DFT results

wurtzite ZnO, (Cu_Zn + Li_i) complex, charge +1, spin 1/2, about C1 symmetry, nucleus: Cu with 4 O at 1.87 to 2.29 Å and 1 Li at 2.41 Å, part of the defect and with the most spin; PBEsol on HSE06 geometries (remark: not checked against measurements); ⁶³Cu NQCC (eQV_zz/h) 56.5 MHz